Simulation summary

Compound & Space group & System & Theory & Remark & Result \\
\hline
titanium molybdenum sulfide TiMo$_{2}$S$_{6}$ & #8 & Bi$_{\mathrm{Mo}}$ center (site 2 of 2), 1 in 6 & MACE-MPA-0 (machine-learned potential) & doubtful: it includes the strain energy of another functional's geometry & substitution energy E$_{sub}$ 4.3 eV \\
Ga3PAsSb & P21 & Sn substituting for Sb, 1 in 8 & DFT (LDA) & - & theoretical ε(lowest unoccupied) − ε(highest occupied) 0.000 eV \\